MgAgAs [F-43m, #216] by DFT (PBEsol) -> density of electronic states g(E) within roughly 0.4 eV on either side of the Fermi level 0.116 states/eV per atom, VRH shear modulus G 12.71 GPa, VRH-averaged elastic modulus E 36.10 GPa, elastic tensor component C11 78.76 GPa, elastic tensor component C12 73.57 GPa, elastic tensor component C44 31.03 GPa